Simulation summary

Within MACE-MPA-0 (machine-learned potential), ordered Mg₀.₆Zn₀.₄S (C2/m, monoclinic) is found to have a volume of 17 Å³/atom.
Within DFT (r2SCAN), Hf3 Nb2 O10 (I4/mmm, tetragonal) is found to have a lattice constant a of 3.552 Å, a lattice constant c of 24.93 Å, a density of 9.305 g/cm³ and a mean distance to the nearest neighbour of 2.166 Å.
Within PET-OMat-S (machine-learned potential), Cr3 Hf1 N5 Zr1 (Imm2, orthorhombic) (remark: without LO-TO splitting) is found to have a top optical phonon of 609 cm-1.
Within DFT (r2SCAN), S1 Si1 Te3 (Cm, monoclinic) (remark: doubtful: it includes the strain energy of another functional's geometry) is found to have an energy of formation of 0.1 eV/atom.